DFT results

Compound; Space group; System; Method; Remark; Result
rutile titania; -; Au_Ti defect, net spin moment of 1 μB for the 0 charge state and 0 μB for the -1, metastable (not ground-state) structure at 0 and -1; HSE06; "one charge is never the lowest (negative U); depends on the cell's size; a lower state was found; such barriers missed their lab check, and real ones can be far lower"; "classical capture barrier from the configuration-coordinate curves (electron capture at charge 0) 0.28 eV; Marcus capture barrier (electron capture at charge 0) 0.22 eV"
alpha-quartz silicon dioxide; -; C_Si-H_i complex, total magnetization (μB): 1 for q = 0, 0 for q = -1, metastable minimum for q = 0; r2SCAN; "one charge is never the lowest (negative U); such barriers missed their lab check, and real ones can be far lower"; "classical capture barrier from the configuration-coordinate curves (electron capture at charge 0) 0.00 eV; Marcus capture barrier (electron capture at charge 0) 0.02 eV; classical capture barrier from the configuration-coordinate curves (hole capture at charge -1) 1.31 eV; Marcus capture barrier (hole capture at charge -1) 0.16 eV"
β-gallium(III) oxide; -; Se_O defect, at the O site with 3 Ga neighbors (average distance 1.91 Å), spin moment 1 μB in the +1 charge state and 0 μB in the 0 charge state; HISS; "one charge is never the lowest (negative U); such barriers missed their lab check, and real ones can be far lower"; "classical capture barrier from the configuration-coordinate curves (electron capture at charge +1) 1.15 eV; Marcus capture barrier (electron capture at charge +1) 1.23 eV"
rhombohedral LAO; -; Cr_Al defect, N↑ − N↓ equivalent to 1 μB at q = +2 and 2 μB at q = +1; HSE06; such barriers missed their lab check, and real ones can be far lower; "classical capture barrier from the configuration-coordinate curves (hole capture at charge +1) 0.05 eV; Marcus capture barrier (hole capture at charge +1) 0.05 eV"
alpha-Al2O3; R-3c; F on O's site next to interstitial H, net spin 1 μB at charge -1 and 0 μB at charge -2, in a metastable form at charge -1; r2SCAN; "one charge is never the lowest (negative U); it has rearranged away from the named sites; such barriers missed their lab check, and real ones can be far lower"; classical capture barrier from the configuration-coordinate curves (electron capture at charge -1) 0.24 eV
aluminum nitride (AlN); -; Re_Al defect, N↑ − N↓ equivalent to 2 μB at q = +2 and 1 μB at q = +1; HISS; such barriers missed their lab check, and real ones can be far lower; "classical capture barrier from the configuration-coordinate curves (hole capture at charge +1) 1.42 eV; Marcus capture barrier (hole capture at charge +1) 1.13 eV"
m-hafnia; -; C_O-La_Hf complex, O site in a shell of 3 Hf, mean radius 2.08 Å, charge states +1 and 0 with net moments of 2 μB and 1 μB respectively, the 0 state being metastable; HISS; "it has rearranged away from the named sites; one charge is never the lowest (negative U); the host also self-traps holes; such barriers missed their lab check, and real ones can be far lower"; "classical capture barrier from the configuration-coordinate curves (hole capture at charge 0) 1.12 eV; Marcus capture barrier (hole capture at charge 0) 1.21 eV"
silicon (Si); -; Sn_Si-Ni_i complex, N↑ − N↓ equivalent to 1 μB at q = +1 and 0 μB at q = 0; HSE06; "the pair isn't bound at some charges; from an extrapolated curve; such barriers missed their lab check, and real ones can be far lower"; classical capture barrier from the configuration-coordinate curves (hole capture at charge 0) 0.01 eV
gallium(III) nitride (GaN); -; K_Ga defect, N↑ − N↓ equivalent to 2 μB at q = 0 and 1 μB at q = -1; r2SCAN; "the spin is unsure; the carrier moves to other atoms on the way, and a lower barrier may exist; such barriers missed their lab check, and real ones can be far lower"; "classical capture barrier from the configuration-coordinate curves (electron capture at charge 0) 2.43 eV; Marcus capture barrier (electron capture at charge 0) 1.30 eV"
IGZO (InGaZnO4); #10; Al_Ga-V_Zn complex, ordered cation arrangement, net magnetization 1 μB (q = -1), 0 μB (q = -2); r2SCAN; "one charge is never the lowest (negative U); such barriers missed their lab check, and real ones can be far lower"; classical capture barrier from the configuration-coordinate curves (electron capture at charge -1) 0.42 eV
tetragonal STO; #140; Mo_Ti defect, N↑ − N↓ equivalent to 2 μB at q = 0 and 3 μB at q = -1; HISS; "the carrier changes its orbital on the way; depends on the cell's size; may include a distortion of the host itself; such barriers missed their lab check, and real ones can be far lower"; "classical capture barrier from the configuration-coordinate curves (electron capture at charge 0) 0.02 eV; Marcus capture barrier (electron capture at charge 0) 0.02 eV; Marcus capture barrier (hole capture at charge -1) 1.66 eV"
MgO; Fm-3m; Li on Mg's site, net spin 1 μB at charge 0 and 0 μB at charge -1; HSE06; "from an extrapolated curve; such barriers missed their lab check, and real ones can be far lower"; "classical capture barrier from the configuration-coordinate curves (hole capture at charge -1) 0.06 eV; Marcus capture barrier (hole capture at charge -1) 0.09 eV"